First-principles data

Task: estimate the transition-state theory on rev-vdW-DF2//r²SCAN+rVV10 result for aniline adsorbed on amorphous HfO2 slab terminated by 6.7 F per nm² (1.19 nm² cell, gas at 10 Pa) (remark: not checked against measurements; includes a rearrangement of the surface; one patch of a glass that a learned potential made; the slab has a lower form).
Answer: log10 of the equilibrium fractional coverage by the intact molecule, ignoring reactions (250 °C) -1.4

Q: What does rev-vdW-DF2//r²SCAN+rVV10 give for the etch step (*Si)Si(OH)3 + HF(g) → *SiH + SiF(OH)3(g) (HF breaking the last Si-Si back bond) on Si(111):H (1 H per top Si) (1.15 nm² cell) (remark: not checked against measurements)?
A: The adsorption energy before reaction (negative if bound) is -0.53 eV, the reaction energy (from the separated reactants to the separated products) is -1.11 eV, the reaction energy (from the separated reactants to the adsorbed products, before desorption) is -1.35 eV and the desorption energy of the gaseous product is 0.23 eV.

Q: What does CCSD(T)//ωB97X-D3(BJ) give for the gas-phase dissociative electron attachment e⁻ + HfCl2(OH)2 → HfCl(OH)2⁻ + Cl (remark: not checked against measurements)?
A: The thermochemical threshold energy at 0 K is 4.44 eV.

Task: estimate the DFT-LDA result for Dy-doped monoclinic HfO2 (P21/c) with Dy on 12.5% of cation sites and charge-compensating vacancies on 3.12% of O sites (stress-free, one quasi-random Hf28Dy4O62 cell) (remark: not checked against measurements).
Answer: shortest edge of the pseudocubic cell 5.101 Å, middle edge of the pseudocubic cell 5.158 Å and longest edge of the pseudocubic cell 5.250 Å

Task: estimate the LAK on r²SCAN geometries result for an O atom (neighbours Ga at 1.92 Å (which has 4 O), Zn at 1.98 Å (4 O), Zn at 2.04 Å (4 O), In at 2.24 Å (4 O); 3.11 Å from the defect) at an O vacancy (charge +1; the missing O was bonded to 1 In, 1 Ga and 1 Zn; nearest metals In at 2.3 Å, Zn at 2.6 Å, Zn at 2.8 Å, Ga at 2.9 Å and In at 3.1 Å) in low-density amorphous structure of InGaZnO4 at 5.24 grams per cubic centimetre (remark: a learned potential made the glass; it may ionize in a larger cell; this form is never the stable one in HSE06).
Answer: net s spin on the atom (in its PAW sphere) 0.013 electrons and net p spin on the atom (in its PAW sphere) 0.053 electrons

Task: estimate the HSE result for Rh_Al in alpha-Al2O3 in R-3c, rhombohedral (net spin 2 μB at charge -2 and 1 μB at charge -3) (remark: one charge is never the lowest (negative U); one vibration describes it poorly; from an extrapolated curve; such barriers missed their lab check, and real ones can be far lower).
Answer: Marcus capture barrier (electron capture at charge -2) 0.55 eV

Q: What does r²SCAN give for F on O's site in a stack of orthorhombic Hf0.5Zr0.5O2 between W(001) electrodes (2.2 Å from the electrode's outer plane at interface 2, at a site bonded to 1 W + 2 Zr, 7.5×10¹³ per cm²) (remark: one site in one model; includes a wider rearrangement of the stack; only its sign was checked against measurements)?
A: The shift of the electron barrier (positive if the effective work function rises) is 0.00 eV.

Task: estimate the ωB97X-D3(BJ) result for the MoOF4 + cyclo-(NHSiH2NHSiH2) → MoO(NHSiH2NHSiH2F)F3 transition state (gas phase) (singlet path; second reactant: a molecular model of a silazane ring of two Si; surface modeled: silicon nitride).
Answer: magnitude of the imaginary frequency 78 cm-1 and total Hirshfeld charge on the first reactant's atoms -0.14 e

Q: What does r²SCAN ΔSCF on r²SCAN+rVV10 geometries give for an O atom (in C3H7O2; bonded to H and C) of reacted EtCOOH (turned into C3H7O2 (with H from the slab, on Si)) on dimerized (100) surface of Si0.5Ge0.5 with (2×1) periodicity and one hydrogen atom adsorbed on each dimer atom (coverage 0.82 per nm²) (remark: not checked against measurements; one random arrangement of the alloy; other products may be lower)?
A: The core-level O 1s binding-energy shift (relative to O bonded to H and C in gaseous EtCOOH) is -2.40 eV, the initial-state part of the O 1s shift (relative to O bonded to H and C in gaseous EtCOOH) is -0.52 eV and the final-state (screening) part of the O 1s shift (relative to O bonded to H and C in gaseous EtCOOH) is -1.88 eV.

Q: What does PBEsol ΔSCF on r²SCAN+rVV10 geometries give for a C atom (in C8H10O2Ru; bonded to O and Ru, and to 3 W of the surface; C-O 1.38 Å, C-Ru 2.10 Å, C-surface W 2.05 to 2.33 Å) of reacted tricarbonyl(2,3-dimethylbutadiene)ruthenium (split into C8H10O2Ru (on W) and CO (on W)) on bare W(110) surface (coverage 0.88 per nm²) (remark: not checked against measurements; other products may be lower)?
A: The core-level C 1s binding-energy shift (relative to C bonded to O and Ru in gaseous Ru(dmbd)(CO)3, after adding the adsorbate-free surface's work function) is -3.41 eV.

Task: estimate the HSE06 ΔSCF result for an added S atom (bonded to 1 H at 1.34 Å and 1 Si at 2.12 Å with an angle of 91°; 2.7 Å into the amorphous SiO2 from the interface) at a Si dangling bond (backed by three O) with added SH (charge 0; 3.3 Å into the amorphous SiO2 from the interface) in a stack of SiO2/Si(001) (remark: atoms' shifts narrowly missed their lab check; one small model of the interface).
Answer: core-level S 2p3/2 binding energy (from the valence band maximum of Si, calibrated to one measured line) 163.04 eV

Task: estimate the PBE0-D3(BJ) result for gaseous GaCl3(OH2).
Answer: dipole moment 4.38 D, HOMO energy -8.92 eV, calculated HOMO-LUMO gap 7.46 eV, zero-point energy 76.8 kJ/mol, standard entropy at 298 K 388 J/(mol K) and harmonic wavenumber of the strongest infrared band 546 cm-1

Q: What does ωB97M(2)//PBE0-D3(BJ) give for the gas-phase reaction TeH(OEt) → TeH(OH) + C2H4 (remark: not checked against measurements)?
A: The activation enthalpy at 298 K (one step) is 251.4 kJ/mol.

Q: What does CCSD(T) with measured sublimation enthalpies give for the reaction 5 Zn(C2H5)2(g) + MoF5(g) → Mo(s) + 5 Zn(C2H5)F(g) + 5 C2H4(g) + 5/2 H2(g)?
A: The reaction enthalpy at 298 K is 0.54 eV.

Task: estimate the r²SCAN + spin-orbit coupling result for rocksalt TaC in Fm-3m, cubic (remark: not checked against measurements).
Answer: Fermi surface area summed over both spins 43.6 Å⁻², mean Fermi velocity 10.1 ×10⁵ m/s and density of states at the Fermi level 0.300 states/(eV atom)

Task: estimate the GGA-PBEsol result for layered hexagonal (held flat) AlN with Y on 16.7% of the cation sites (clamped to the wurtzite phase's (0001) plane at +2% biaxial strain, one quasi-random Al40Y8N48 cell) (remark: not checked against measurements).
Answer: energy relative to the wurtzite film 235.0 meV per formula unit

Q: What does LAK on r²SCAN geometries give for an H atom (neighbours In at 1.84 Å (which has 5 O), In at 1.90 Å (5 O); nearest O at 2.52 and 2.56 Å) at interstitial H (charge -1; as H on metal; nearest metals In at 1.8 Å, In at 1.9 Å, Ga at 2.7 Å, Ga at 3.2 Å and In at 3.4 Å) in a-In–Ga–Zn–O with cation ratio In:Ga:Zn = 2:2:1 (remark: such values missed their lab check, which had only other elements; a learned potential made the glass; usually not the lowest form at this charge)?
A: The quadrupole coupling C_Q of ²H is 0.065 MHz and the field-gradient asymmetry η is 0.33.

Task: estimate the transition-state theory with Eckart tunneling on PBE0-D3(BJ)//ωB97X-D3(BJ) result for the gas-phase reaction Zn(C2H5)2 + N2H4 → Zn(NH2NH)(C2H5) + C2H6 (remark: the same calculation in ωB97M-V missed its lab check on rates).
Answer: log10 of the rate constant in cm³ molecule⁻¹ s⁻¹ (100 °C, high-pressure limit) -26.0, log10 of the rate constant in cm³ molecule⁻¹ s⁻¹ (200 °C, high-pressure limit) -23.7, log10 of the rate constant in cm³ molecule⁻¹ s⁻¹ (300 °C, high-pressure limit) -22.1 and log10 of the rate constant in cm³ molecule⁻¹ s⁻¹ (400 °C, high-pressure limit) -20.9

Q: What does PBEsol ΔSCF on r²SCAN+rVV10 geometries give for a Cl atom (in Cl3HMoS; bonded to Mo; one of 3 alike) of the adsorbed product of the step O-MoCl4* + H2S → O-MoCl3(SH)* + HCl (earlier: MoCl5 binds at O-H and loses Cl as HCl) on (101) face of alpha-cristobalite SiO2 carrying 4.9 hydroxyls per square nanometre as single silanols (coverage 0.61 per nm²) (remark: its lab check passed, but had no case like this; the product may have lower forms)?
A: The core-level Cl 2p3/2 binding energy (from the vacuum level of the adsorbate-free surface, calibrated to one measured line) is 204.86 eV.

Q: What does PBE0-D3(BJ)//ωB97X-D3(BJ) give for the electron-induced dipolar dissociation of gaseous GaCl2(OH2) into Cl⁻ and GaCl(OH2)⁺ (remark: not checked against measurements)?
A: The thermochemical threshold energy at 0 K is 7.41 eV.

Task: estimate the PBE0-D3(BJ) result for gaseous PbF (remark: spin-orbit coupling is treated only roughly).
Answer: Pb-F distance (centre to ligand) 2.052 Å, intrinsic atomic orbital charge on the central Pb 0.62 e and Bader charge on the central Pb 0.72 e

Task: estimate the RPBE-D3//r²SCAN+rVV10 result for ClF3 adsorbed on AlN(0001), with NH2 on three in four of the top Al atoms and NH3 on the rest (coverage 1.00 per nm², intact) (remark: not checked against measurements; the slab has an unscreened polarization field; at best metastable, as a reacted form is lower in r2SCAN+rVV10).
Answer: adsorption energy (negative if bound) -0.91 eV

Q: What does r²SCAN give for wz-GaN:Mg,Nb with 4.17% Mg and 2.08% Nb as percentages of all cation sites (stress-free, one quasi-random Ga45Mg2NbN48 cell) (remark: not checked against measurements)?
A: The lattice constant a is 3.198 Å and the lattice constant c is 5.194 Å.

Q: What does GGA-PBEsol give for YPdSn in Pnma, orthorhombic (r2SCAN structure, axes b < a < c)?
A: The ballistic conductance per area (across the (111) plane) is 0.430 ×10¹⁵ S/m².

Q: What does optB88-vdW//r²SCAN+rVV10 give for bis(ethylcyclopentadienyl)ruthenium adsorbed on a full inhibitor layer of CF3COOH (bound by CF3COOH → C2O2F3* + ½ H2; 6.1 per nm²) on pristine Cu(111) (1.48 nm² cell) (remark: not checked against measurements; the adsorbed precursor is ionized, so this holds only at about one per cell)?
A: The molecular adsorption energy (negative if bound) is -1.23 eV.

Task: estimate the PBE0-D3(BJ)/SMD//B3LYP-D4 result for the aqueous reaction with reactants SiF2(GeH3)2 and H2O2 and products SiF2(GeH3)(OGeH3) and H2O (undissociated molecules at 1 mol/L in pure water, no explicit solvent) (remark: checked against only a few measurements).
Answer: Gibbs energy of reaction at 25 °C -454.5 kJ/mol

Task: estimate the ωB97M-V//ωB97X-D3(BJ) result for gaseous WO2Cl (name: chlorodioxotungsten).
Answer: change in the cation's energy on relaxing from the neutral's geometry -0.52 eV and change in the anion's energy on relaxing from the neutral's geometry -0.17 eV

Q: What does LAK + Landauer transport give for H solute at the (10-13)[1-210] STGB in hcp Ru (interstitial, 4.5 solute atoms per nm²) (remark: the same calculation in r2SCAN missed its lab check on pure metals' clean boundaries; may not be converged)?
A: The specific resistance added to the clean boundary's is 0.027 fΩ m², the specific resistance is 0.345 fΩ m², the mean electron reflection probability is 37.8 % and the Landauer conductance per area is 1.096 ×10¹⁵ S/m².

Q: What does r²SCAN+rVV10 give for a free-standing SnO2(110) thin film (rutile, P42/mnm, 4 cation layers) (at -2% biaxial strain, bare) (remark: not checked against measurements)?
A: The mean bond length in cation layer 1 (counted from the surface, mean of both faces) is 2.034 Å and the mean bond length in cation layer 2 (counted from the surface, mean of both faces) is 2.043 Å.

Q: What does optB88-vdW//rev-vdW-DF2 give for IrH* + H* → Ir* + H2* on the Si-terminated IrSi(011) surface (lattice parameters b < a < c) (remark: this method puts whole depositions too far uphill)?
A: The reaction energy (each species adsorbed separately) is 0.73 eV.

Q: What does scalar-relativistic MP2 give for a neutral Ti atom interacting with a neutral Hg atom in vacuum (lowest electronic state found, head-on collision, by centre-of-mass energy) (remark: not checked against measurements)?
A: The distance of closest approach (at 1 eV) is 2.358 Å, the distance of closest approach (at 3 eV) is 2.051 Å, the distance of closest approach (at 10 eV) is 1.728 Å, the distance of closest approach (at 30 eV) is 1.430 Å and the distance of closest approach (at 100 eV) is 1.125 Å.

Task: estimate the ωB97M-V without VV10//ωB97X-D3(BJ) result for gaseous CF3OCF=CF2 (name: perfluoro(methyl vinyl ether)).
Answer: dipole moment 0.39 D and mean static electronic polarizability 7.10 Å³